tetragonal NbAl₃ (space group No. 139), Mo diffusing by the vacancy mechanism, starting from Mo on Al's site and a vacancy of Al, whose lowest pair has Mo moved to Nb's site, rich limits set by the pure elements or spontaneous vacancies, ignoring other compounds; PBEsol on r2SCAN geometries (remark: the same calculation in r2SCAN missed its lab check; an upper bound; diffusion in real samples may be far faster); activation energy of diffusion with equilibrium vacancies, Nb-rich: 2.37 eV; activation energy of diffusion with equilibrium vacancies, Al-rich: 2.93 eV
hexagonal Ti₂AlC (space group No. 194), Be diffusing by the vacancy mechanism, on Al's site, paired with a vacancy of Al; optB86b-vdW on r2SCAN geometries (remark: the same calculation in r2SCAN missed its lab check; diffusion in real samples may be far faster); Q with thermal equilibrium vacancies (relative to bulk Al): 3.78 eV
Ni3Si (space group Pm-3m), Nb migration by the vacancy mechanism, on Ni's site, paired with a vacancy of Ni, rich limits set by the pure elements or spontaneous vacancies, ignoring other compounds; RPBE on r2SCAN geometries (remark: the same calculation in r2SCAN missed its lab check; an upper bound; diffusion in real samples may be far faster); activation energy of diffusion with equilibrium vacancies, Ni-rich: 1.97 eV; activation energy of diffusion with equilibrium vacancies, Si-rich: 1.40 eV
cubic RhAl (space group No. 221), Y diffusing by the vacancy mechanism, on Rh's site, paired with a vacancy of Rh, rich limits set by the pure elements or spontaneous vacancies, ignoring other compounds; PBEsol on r2SCAN geometries (remark: the same calculation in r2SCAN missed its lab check; may not be converged with the cell's size; an upper bound; diffusion in real samples may be far faster); activation energy of diffusion with equilibrium vacancies, Rh-rich: 5.27 eV; activation energy of diffusion with equilibrium vacancies, Al-rich: 3.34 eV
NiSi2 (space group Fm-3m), Ti migration by the vacancy mechanism, on Ni's site, paired with a vacancy of Ni, rich limits set by the pure elements or spontaneous vacancies, ignoring other compounds; DFT-r2SCAN (remark: this method missed its lab check; an upper bound; diffusion in real samples may be far faster); activation energy of diffusion with equilibrium vacancies, Ni-rich: 3.40 eV; activation energy of diffusion with equilibrium vacancies, Si-rich: 3.06 eV
trigonal V₂N (space group No. 162), Hf diffusing by the vacancy mechanism, on V's site, paired with a vacancy of V, rich limits set by the pure elements or spontaneous vacancies, ignoring other compounds; optB86b-vdW on r2SCAN geometries (remark: the same calculation in r2SCAN missed its lab check; diffusion in real samples may be far faster); activation energy of diffusion with equilibrium vacancies, V-rich: 5.22 eV; activation energy of diffusion with equilibrium vacancies, N-rich: 3.57 eV
orthorhombic TiSi (space group No. 62), Os diffusing by the vacancy mechanism, on Ti's site, paired with a vacancy of Ti, axes b < c < a, rich limits set by the pure elements or spontaneous vacancies, ignoring other compounds; RPBE on r2SCAN geometries (remark: the same calculation in r2SCAN missed its lab check; diffusion in real samples may be far faster); activation energy of diffusion with equilibrium vacancies, Ti-rich: 5.69 eV; activation energy of diffusion with equilibrium vacancies, Si-rich: 4.21 eV
ScAl (space group Pm-3m), W migration by the vacancy mechanism, on Al's site, paired with a vacancy of Al, rich limits set by the pure elements or spontaneous vacancies, ignoring other compounds; optB86b-vdW on r2SCAN geometries (remark: the same calculation in r2SCAN missed its lab check; the whole cell distorts, so it may depend on the cell's size; an upper bound; diffusion in real samples may be far faster); activation energy of diffusion with equilibrium vacancies, Sc-rich: 3.45 eV; activation energy of diffusion with equilibrium vacancies, Al-rich: 4.40 eV
hexagonal Pd₂Si (space group No. 189), Y diffusing by the vacancy mechanism, on Pd's site, paired with a vacancy of Pd, rich limits set by the pure elements or spontaneous vacancies, ignoring other compounds; optB86b-vdW on r2SCAN geometries (remark: the same calculation in r2SCAN missed its lab check; diffusion in real samples may be far faster); activation energy of diffusion with equilibrium vacancies, Pd-rich: 2.66 eV; activation energy of diffusion with equilibrium vacancies, Si-rich: 1.65 eV
cubic W (space group No. 223), Bi diffusing by the vacancy mechanism, on W's site, paired with a vacancy of W; DFT-r2SCAN (remark: this method missed its lab check on differences between solutes); activation energy for diffusion including vacancy formation, thermal equilibrium vacancies: 6.01 eV; activation energy of diffusion at a fixed vacancy concentration: 2.24 eV
cubic Ta (space group No. 229), Sc diffusing by the vacancy mechanism, on Ta's site, paired with a vacancy of Ta; PBEsol on r2SCAN geometries (remark: the same calculation in r2SCAN missed its lab check on differences between solutes); activation energy for diffusion including vacancy formation, thermal equilibrium vacancies: 3.54 eV; activation energy of diffusion at a fixed vacancy concentration: 0.26 eV
orthorhombic TiSi₂ (space group No. 70), Sb diffusing by the vacancy mechanism, on Si's site, paired with a vacancy of Si, axes a < b < c, rich limits set by the pure elements or spontaneous vacancies, ignoring other compounds; DFT-r2SCAN (remark: this method missed its lab check; diffusion in real samples may be far faster); activation energy of diffusion with equilibrium vacancies, Ti-rich: 2.10 eV; activation energy of diffusion with equilibrium vacancies, Si-rich: 2.89 eV